Q: What does r²SCAN give for an indium-on-tin substitution (site 3 of 3) in AuCu7Sn8 (#10) (1 in 16)?
A: The length of lattice vector a is 5.083 Å, the unit cell dimension b is 8.344 Å, the unit-cell edge length c is 7.207 Å, the average distance from the dopant site to its 6 nearest neighbors is 2.756 Å and the ΔV/V (per-atom volumes) is -0.239 %.